Computed values

Crystal & Symmetry & Method & Volume [Å³/atom] \\
\hline
NiGaF₇ & Pmma & r2SCAN+rVV10 & 11.8 \\